First-principles data

At the PBEsol level, ReFe$_6$Ge$_6$ (rhenium iron germanide) (P6/mmm) shows a net moment of 0.6 μB/atom.
At the PBEsol level, the Ta-Nb compound Ta$_8$Nb$_3$ (C2/m) (at 4.5 GPa) shows a density of states within about 0.4 eV of the Fermi level of 1.305 states/eV per atom.